First-principles data

[r2SCAN] IrBa3O6 in P4/mnc, tetragonal: mean electron mass = 1.60 m_e
[r2SCAN] Al2NiS4 in P4122, tetragonal: mean electron mass = 5.00 m_e
[r2SCAN+rVV10] ScNaFr2Cl6 in Fm-3m, cubic: mean electron mass = 4.30 m_e
[r2SCAN+U] Li2CrTc3O8 in R3m: mean electron mass = 3.80 m_e
[r2SCAN] Cr4AlCuS8 in F-43m, cubic: mean electron mass = 0.76 m_e
[r2SCAN] 6-MnP4: mean electron mass = 2.60 m_e
[r2SCAN] OsCsO4 in I41/a, tetragonal: mean electron mass = 5.80 m_e
[r2SCAN+rVV10] AgNaBrCl in P-6m2, hexagonal: mean electron mass = 0.31 m_e
[r2SCAN] Sn2ScCsF8 in P-1, triclinic: mean electron mass = 0.80 m_e
[r2SCAN+rVV10] SrYInBr6 in P-31c: mean electron mass = 1.40 m_e
[r2SCAN+rVV10] GaAgI2Br2 in P1, triclinic: mean electron mass = 0.48 m_e
[r2SCAN] GeO2 in C2/c, monoclinic: mean electron mass = 0.38 m_e
[r2SCAN] PtCoLiS4 in Imma, orthorhombic: mean electron mass = 0.47 m_e
[r2SCAN+rVV10] ZrTlS2Cl in P21/m, monoclinic: mean electron mass = 1.10 m_e
[r2SCAN+rVV10] C4H18B2P2 in P21/c: mean electron mass = 1.40 m_e
[r2SCAN] Cu2TiS3 in Cc: mean electron mass = 1.60 m_e
[r2SCAN] Cs6PoO6 in R-3: mean electron mass = 0.64 m_e
[r2SCAN+rVV10] PuCl2F2 in Cmmm: mean electron mass = 15.00 m_e
[r2SCAN] Rb2Si3B2O10 in Fdd2, orthorhombic: mean electron mass = 0.50 m_e
[r2SCAN+rVV10] Mo2WTe4Se2 in P-6m2, hexagonal: mean electron mass = 0.46 m_e
[r2SCAN+U] Co5Ba5O13Cl in C2/m, monoclinic: mean electron mass = 11.00 m_e
[r2SCAN+rVV10] C8H5BrCl3N3 in P21/m, monoclinic: mean electron mass = 3.40 m_e
[r2SCAN+U+rVV10] SnMnTlBr6 in P312, trigonal: mean electron mass = 12.00 m_e
[r2SCAN] SnKH3 in P21/m, monoclinic: mean electron mass = 0.74 m_e
[r2SCAN+rVV10] antiperovskite Sr3SbN in Pm-3m, cubic: mean electron mass = 0.29 m_e
[r2SCAN+rVV10] TlPb2BrCl4 in C2/m: mean electron mass = 0.52 m_e
[r2SCAN+U] Mn3Y2Sb3O14 in C2/m, monoclinic: mean electron mass = 3.30 m_e
[r2SCAN] AuSbOS in P21, monoclinic: mean electron mass = 0.82 m_e
[r2SCAN] V2ZrSe4 in Cm, monoclinic: mean electron mass = 1.10 m_e
[r2SCAN] MgCa2RaSi2O8 in P-3, trigonal: mean electron mass = 0.40 m_e
[r2SCAN+rVV10] SnAgK2Cl8 in P-1, triclinic: mean electron mass = 28.00 m_e
[r2SCAN+rVV10] FeCsS2 in Immm, orthorhombic: mean electron mass = 6.00 m_e